First-principles data

With rMS-RPBEl, we obtain for Ta2NbB6 (P-31m) an average DOS within approximately ±0.4 eV of the Fermi level of 0.317 states/eV per atom.